Simulation summary

When a Pt-on-Pd substitution in Heusler SnPd2Ti (1-in-16 replacement) is calculated with r2SCAN+rVV10, the energy of substitution is -0.2 eV.
When Bi substituting for Si in Mg2SiTe4 [I-42m] (1 in 8) is calculated with MS-B86bl (remark: doubtful: it includes the strain energy of another functional's geometry), the energy of substitution is 0.9 eV.
We ran HSE06 on a Ga-on-Sn substitution in SnGe3Se3Te [R3m] (1-in-4 replacement) (remark: doubtful: it includes the strain energy of another functional's geometry) and found that its energy of substitution is 0.1 eV.
When a Bi-on-Sb substitution in Ca5Sb3 [P63/mcm] (1-in-12 replacement) is calculated with r2SCAN, the energy of substitution is 0.4 eV.